DFT results

crystal & symmetry & method & result \\
\hline
In4 Y3 & R-3, #148 & DFT (r2SCAN) & plasma energy 2.69 eV; root-mean-square Fermi velocity 3.29 ×10⁵ m/s; λ × ρ0 23.9 ×10⁻¹⁶ Ω m²; min. plasma freq. 2.51 eV; maximum plasma frequency 3.02 eV; product of bulk resistivity and mean free path (ρ0λ) along the optimal axis 19.2 ×10⁻¹⁶ Ω m² \\
tau-boride Ti2Co21B6 & - & DFT (r2SCAN) & plasma energy 2.87 eV; root-mean-square Fermi velocity 1.97 ×10⁵ m/s; λ × ρ0 15.0 ×10⁻¹⁶ Ω m²; degree of spin polarization of the current 51 % \\
Ag1 Ge2 Sc2 & P4/mbm, #127 & DFT (r2SCAN) & plasma energy 3.69 eV; root-mean-square Fermi velocity 4.41 ×10⁵ m/s; λ × ρ0 17.3 ×10⁻¹⁶ Ω m²; min. plasma freq. 3.46 eV; maximum plasma frequency 3.81 eV; product of bulk resistivity and mean free path (ρ0λ) along the optimal axis 16.4 ×10⁻¹⁶ Ω m² \\
C2 Hf4 N1 & C2/m, #12 & DFT (r2SCAN) & plasma energy 3.39 eV; root-mean-square Fermi velocity 4.43 ×10⁵ m/s; λ × ρ0 19.9 ×10⁻¹⁶ Ω m²; min. plasma freq. 3.22 eV; maximum plasma frequency 3.51 eV; product of bulk resistivity and mean free path (ρ0λ) along the optimal axis 18.8 ×10⁻¹⁶ Ω m² \\
Cu6 Se8 Ti1 V1 & P-4m2, #115 & DFT (r2SCAN) & plasma energy 1.64 eV; root-mean-square Fermi velocity 2.04 ×10⁵ m/s; λ × ρ0 41.1 ×10⁻¹⁶ Ω m² \\
C5 Hf1 Ti5 & C2/m, #12 & DFT (r2SCAN) & plasma energy 3.08 eV; root-mean-square Fermi velocity 3.51 ×10⁵ m/s; λ × ρ0 19.6 ×10⁻¹⁶ Ω m²; min. plasma freq. 2.64 eV; maximum plasma frequency 3.58 eV; product of bulk resistivity and mean free path (ρ0λ) along the optimal axis 15.3 ×10⁻¹⁶ Ω m² \\
CsCl-type ZrZn & - & DFT (r2SCAN) & plasma energy 1.90 eV; root-mean-square Fermi velocity 4.12 ×10⁵ m/s; λ × ρ0 57.7 ×10⁻¹⁶ Ω m² \\
Ba2PdSn2 & C2/m & DFT (r2SCAN) & plasma energy 2.10 eV; root-mean-square Fermi velocity 3.99 ×10⁵ m/s; λ × ρ0 46.6 ×10⁻¹⁶ Ω m²; min. plasma freq. 1.00 eV; maximum plasma frequency 3.10 eV; product of bulk resistivity and mean free path (ρ0λ) along the optimal axis 21.6 ×10⁻¹⁶ Ω m² \\
Tl2TeSe3 & C2/c & r²SCAN+rVV10 & plasma energy 0.29 eV; root-mean-square Fermi velocity 2.16 ×10⁵ m/s; min. plasma freq. 0.25 eV; maximum plasma frequency 0.31 eV \\
Y8Si3Te3S & R-3m & r²SCAN+rVV10 & plasma energy 2.35 eV; root-mean-square Fermi velocity 3.89 ×10⁵ m/s; λ × ρ0 38.0 ×10⁻¹⁶ Ω m²; min. plasma freq. 2.00 eV; maximum plasma frequency 2.50 eV; product of bulk resistivity and mean free path (ρ0λ) along the optimal axis 34.0 ×10⁻¹⁶ Ω m² \\
ordered Ta0.8Nb0.2W & P4/mmm, #123 & DFT (r2SCAN) & plasma energy 7.60 eV; root-mean-square Fermi velocity 6.90 ×10⁵ m/s; λ × ρ0 6.75 ×10⁻¹⁶ Ω m²; min. plasma freq. 7.09 eV; maximum plasma frequency 7.84 eV; product of bulk resistivity and mean free path (ρ0λ) along the optimal axis 6.33 ×10⁻¹⁶ Ω m² \\
ScHfNiIr & F-43m & DFT (r2SCAN) & plasma energy 3.68 eV; root-mean-square Fermi velocity 3.49 ×10⁵ m/s; λ × ρ0 13.8 ×10⁻¹⁶ Ω m² \\
C1 Se3 Y4 & Cmmm, #65 & DFT (r2SCAN) & plasma energy 3.15 eV; root-mean-square Fermi velocity 5.35 ×10⁵ m/s; λ × ρ0 27.8 ×10⁻¹⁶ Ω m²; min. plasma freq. 2.98 eV; maximum plasma frequency 3.25 eV; product of bulk resistivity and mean free path (ρ0λ) along the optimal axis 25.9 ×10⁻¹⁶ Ω m² \\
Ta8Tc & I4/mmm & DFT (r2SCAN) & plasma energy 6.07 eV; root-mean-square Fermi velocity 5.22 ×10⁵ m/s; λ × ρ0 7.33 ×10⁻¹⁶ Ω m²; min. plasma freq. 5.19 eV; maximum plasma frequency 7.53 eV; product of bulk resistivity and mean free path (ρ0λ) along the optimal axis 4.59 ×10⁻¹⁶ Ω m² \\
Al4 Ti1 Y1 & F-43m, #216 & DFT (r2SCAN) & plasma energy 2.75 eV; root-mean-square Fermi velocity 4.04 ×10⁵ m/s; λ × ρ0 29.5 ×10⁻¹⁶ Ω m²; degree of spin polarization of the current -86 % \\
NiGa & C2/m & DFT (r2SCAN) & plasma energy 4.83 eV; root-mean-square Fermi velocity 5.13 ×10⁵ m/s; λ × ρ0 12.0 ×10⁻¹⁶ Ω m²; min. plasma freq. 3.27 eV; maximum plasma frequency 6.15 eV; product of bulk resistivity and mean free path (ρ0λ) along the optimal axis 7.99 ×10⁻¹⁶ Ω m² \\
Au3 In1 Pd12 & P4/mmm, #123 & DFT (r2SCAN) & plasma energy 5.18 eV; root-mean-square Fermi velocity 3.91 ×10⁵ m/s; λ × ρ0 9.12 ×10⁻¹⁶ Ω m²; min. plasma freq. 4.93 eV; maximum plasma frequency 5.29 eV; product of bulk resistivity and mean free path (ρ0λ) along the optimal axis 8.80 ×10⁻¹⁶ Ω m² \\
Au5 Bi4 & I4/mmm, #139 & DFT (r2SCAN) & plasma energy 5.12 eV; root-mean-square Fermi velocity 8.86 ×10⁵ m/s; λ × ρ0 17.2 ×10⁻¹⁶ Ω m²; min. plasma freq. 4.58 eV; maximum plasma frequency 6.06 eV; product of bulk resistivity and mean free path (ρ0λ) along the optimal axis 12.8 ×10⁻¹⁶ Ω m² \\
Ti3Zn2O & P4132 & DFT (r2SCAN) & plasma energy 1.82 eV; root-mean-square Fermi velocity 1.53 ×10⁵ m/s; λ × ρ0 27.3 ×10⁻¹⁶ Ω m²; degree of spin polarization of the current 38 % \\
Bi2 In2 Sn1 Sr1 & Pmc2_1, #26 & r²SCAN+rVV10 & plasma energy 2.51 eV; root-mean-square Fermi velocity 5.44 ×10⁵ m/s; λ × ρ0 44.9 ×10⁻¹⁶ Ω m²; min. plasma freq. 2.30 eV; maximum plasma frequency 2.77 eV; product of bulk resistivity and mean free path (ρ0λ) along the optimal axis 39.6 ×10⁻¹⁶ Ω m² \\
Ni1 O16 Pt12 & P-1, #2 & r²SCAN+U & plasma energy 3.10 eV; root-mean-square Fermi velocity 3.50 ×10⁵ m/s; λ × ρ0 22.4 ×10⁻¹⁶ Ω m²; min. plasma freq. 2.46 eV; maximum plasma frequency 3.48 eV; product of bulk resistivity and mean free path (ρ0λ) along the optimal axis 18.3 ×10⁻¹⁶ Ω m² \\
YbAs2O6 & P-31m & DFT (r2SCAN) & plasma energy 0.87 eV; root-mean-square Fermi velocity 0.92 ×10⁵ m/s; λ × ρ0 116 ×10⁻¹⁶ Ω m²; min. plasma freq. 0.68 eV; maximum plasma frequency 0.95 eV; product of bulk resistivity and mean free path (ρ0λ) along the optimal axis 116 ×10⁻¹⁶ Ω m² \\
Cr5 S2 Se6 & P-3m1, #164 & DFT (r2SCAN) & plasma energy 1.62 eV; root-mean-square Fermi velocity 2.76 ×10⁵ m/s; λ × ρ0 55.1 ×10⁻¹⁶ Ω m²; min. plasma freq. 1.24 eV; maximum plasma frequency 1.78 eV; product of bulk resistivity and mean free path (ρ0λ) along the optimal axis 45.9 ×10⁻¹⁶ Ω m² \\
As3 Si1 Zr2 & P-4m2, #115 & DFT (r2SCAN) & plasma energy 3.72 eV; root-mean-square Fermi velocity 6.11 ×10⁵ m/s; λ × ρ0 23.5 ×10⁻¹⁶ Ω m²; min. plasma freq. 1.66 eV; maximum plasma frequency 4.40 eV; product of bulk resistivity and mean free path (ρ0λ) along the optimal axis 17.2 ×10⁻¹⁶ Ω m² \\